| Compound | Space group | Case | Theory | Binding energy of an extra helium atom to the host lattice [eV] | ΔV_rel(He_i) [Å3] | Change in total magnetic moment of the cell on adding one He atom [μ_B] |
|---|---|---|---|---|---|---|
| Ti5Nb5Ge6 | Cm | interstitial He | r²SCAN | -3.16 | 4.6 | 0.00 |
| tetragonal pentaniobium trisilicide | I4/mcm | point defect Heᵢ | r²SCAN | -3.61 | 6.7 | 0.00 |
| YNi2Si | Pnma | interstitial He | r²SCAN | -2.08 | 6.0 | 0.00 |
| Zr4Al3C6 | R3m | interstitial He | GGA-PBE | -2.17 | 3.7 | 0.00 |
| triclinic calcium magnesium disilicate | P-1 | point defect Heᵢ | r²SCAN | -0.82 | 2.9 | 0.00 |
| monoclinic Ti₂W₂C₃ | C2/m | point defect Heᵢ | r²SCAN | -4.01 | 5.9 | 0.00 |
| monoclinic trizirconium tetranitride | C2/m | point defect Heᵢ | r²SCAN | -0.64 | 1.9 | 0.00 |
| orthorhombic zirconium digermanide | Cmcm | point defect Heᵢ | r²SCAN | -2.75 | 8.2 | 0.00 |
| orthorhombic zirconium monogermanide | Pnma | point defect Heᵢ | r²SCAN | -3.28 | 7.3 | 0.00 |
| cubic Zr₄Cu₇Ga₄ | P-43m | point defect Heᵢ | r²SCAN | -1.74 | 4.0 | 0.00 |
| ε-Ti2N | P42/mnm | interstitial He | r²SCAN | -3.17 | 3.0 | 0.00 |
| Ti3Nb2Ge3 | I4/m | interstitial He | r²SCAN | -3.13 | 7.0 | 0.00 |
| orthorhombic Y₂Zr₂Cu₇Al₄ | Cmm2 | point defect Heᵢ | r²SCAN | -1.35 | 3.9 | 0.00 |
| Zr3Al | Pm-3m | interstitial He | r²SCAN | -2.86 | 9.0 | 0.00 |
| tetragonal NiCuAl₄ | P4/mmm | point defect Heᵢ | r²SCAN | -1.55 | 5.0 | 0.00 |
| tetragonal ZrTi₂Ge | P4/mmm | point defect Heᵢ | r²SCAN | -2.60 | 5.1 | 0.39 |
| Zr4N5 | C2/m | interstitial He | r²SCAN | -0.68 | 1.6 | 0.00 |
| MgNb4Sn2Si | I4/mcm | interstitial He | r²SCAN | -2.72 | 7.8 | 0.00 |
| orthorhombic ZrTi₂Ga | Cmcm | point defect Heᵢ | r²SCAN | -1.87 | 3.8 | 0.02 |
| tetragonal Nb₅Ge₃ | - | point defect Heᵢ | r²SCAN | -3.57 | 7.3 | 0.00 |
| monoclinic Ti₅N₆ | C2/m | point defect Heᵢ | r²SCAN | -1.08 | 2.3 | 0.00 |